Calculations on L12 ZrRh₃ (relaxed using the r2SCAN functional) with GGA-PBEsol yield a product ρλ of resistivity and mean free path (constant mean free path) of 7.18 ×10⁻¹⁶ Ω m².
With LAK, we obtain for LaAlSi₂ (space group P3̄m1, No. 164) (relaxed using the r2SCAN functional) a product ρλ of resistivity and mean free path (constant mean free path, along a) of 17.7 ×10⁻¹⁶ Ω m², a product ρλ of resistivity and mean free path (constant mean free path, along c) of 134 ×10⁻¹⁶ Ω m² and a product ρλ of resistivity and mean free path (constant mean free path, from the conductivity's mean over directions) of 24.9 ×10⁻¹⁶ Ω m².
Calculations on Ca₃Pd₂ (space group R3̄, No. 148) (relaxed using the r2SCAN functional) with r²SCAN yield a product ρλ of resistivity and mean free path (constant mean free path, along a) of 34.9 ×10⁻¹⁶ Ω m², a product ρλ of resistivity and mean free path (constant mean free path, along c) of 26.0 ×10⁻¹⁶ Ω m² and a product ρλ of resistivity and mean free path (constant mean free path, from the conductivity's mean over directions) of 31.4 ×10⁻¹⁶ Ω m².
With LAK, we obtain for K₃Au₅In (space group Imma, No. 74) (r²SCAN meta-GGA geometry, axes labelled b, c, a from longest to shortest) a product ρλ of resistivity and mean free path (constant mean free path, along a) of 27.1 ×10⁻¹⁶ Ω m², a product ρλ of resistivity and mean free path (constant mean free path, along b) of 47.0 ×10⁻¹⁶ Ω m², a product ρλ of resistivity and mean free path (constant mean free path, along c) of 54.8 ×10⁻¹⁶ Ω m² and a product ρλ of resistivity and mean free path (constant mean free path, from the conductivity's mean over directions) of 39.3 ×10⁻¹⁶ Ω m².
Calculations on potarite (PdHg) (space group P4/mmm) (r2SCAN structure) with HSE yield a product ρλ of resistivity and mean free path (constant mean free path, along a) of 15.0 ×10⁻¹⁶ Ω m², a product ρλ of resistivity and mean free path (constant mean free path, along c) of 9.43 ×10⁻¹⁶ Ω m² and a product ρλ of resistivity and mean free path (constant mean free path, from the conductivity's mean over directions) of 12.5 ×10⁻¹⁶ Ω m².
Calculations on CaRh₂Ge₂ (space group I4/mmm, No. 139) (relaxed using the r2SCAN functional) with r²SCAN+SOC yield a product ρλ of resistivity and mean free path (constant mean free path, along a) of 21.6 ×10⁻¹⁶ Ω m², a product ρλ of resistivity and mean free path (constant mean free path, along c) of 14.4 ×10⁻¹⁶ Ω m² and a product ρλ of resistivity and mean free path (constant mean free path, from the conductivity's mean over directions) of 18.5 ×10⁻¹⁶ Ω m².
Calculations on NbAu₂ (space group P6/mmm, No. 191) with RPBE (remark: not checked against measurements; the lattice has imaginary phonons at 295 K in one or more functionals) yield a product ρλ of resistivity and mean free path (constant mean free path, along a) of 31.1 ×10⁻¹⁶ Ω m², a product ρλ of resistivity and mean free path (constant mean free path, along c) of 9.62 ×10⁻¹⁶ Ω m² and a product ρλ of resistivity and mean free path (constant mean free path, averaged over directions) of 17.8 ×10⁻¹⁶ Ω m².
Calculations on CaCu₂Si₂ (space group I4/mmm, No. 139) with RPBE (remark: not checked against measurements) yield a product ρλ of resistivity and mean free path (constant mean free path, along a) of 14.6 ×10⁻¹⁶ Ω m², a product ρλ of resistivity and mean free path (constant mean free path, along c) of 9.96 ×10⁻¹⁶ Ω m² and a product ρλ of resistivity and mean free path (constant mean free path, averaged over directions) of 12.7 ×10⁻¹⁶ Ω m².